Computed values

RPBE//rev-vdW-DF2 run on H2* → 2 H* on the (110) facet of NiAl, Al/Ni-terminated and precovered with 14.9 H per nm², 0.94 nm² cell (remark: DFT didn't follow the whole path; it binds differently on the clean surface) finished: transition-state energy relative to that on the clean surface, both referenced to the gas phase = 0.07 eV